Simulation summary

| Formula | Space group | Theory | Result |
|---|---|---|---|
| Y3MgRhIr2Sn2 | No. 38 | DFT-r2SCAN | second-order elastic constant C44 36.6 GPa; second-order elastic constant C55 48.1 GPa; second-order elastic constant C66 59.8 GPa |
| CaLa7Sc8O24 | No. 6 | DFT-r2SCAN | second-order elastic constant C44 84.3 GPa; second-order elastic constant C55 65.8 GPa; second-order elastic constant C66 84.0 GPa; second-order elastic constant C15 7.2 GPa; second-order elastic constant C25 4.3 GPa; second-order elastic constant C35 6.8 GPa |
| ScHfSi4 | No. 38 | DFT-r2SCAN | second-order elastic constant C11 271 GPa; second-order elastic constant C12 86.7 GPa; second-order elastic constant C13 52.1 GPa; second-order elastic constant C22 219 GPa; second-order elastic constant C23 69.3 GPa; second-order elastic constant C33 141 GPa |
| Y4Cu2S | No. 12 | DFT-r2SCAN | second-order elastic constant C46 8.2 GPa |